Calculated properties

orthorhombic Ge$_2$N$_2$O in Cmc2$_1$, orthorhombic, -2% isotropic strain within the (010) plane
functional: AM05
electron effective mass: 0.33 m_e

monoclinic GeSi$_5$C$_6$ in Cm, monoclinic, cell parameters taken from PbSi$_5$C$_6$
functional: GGA-PBE
calculated E$_g$: 1.41 eV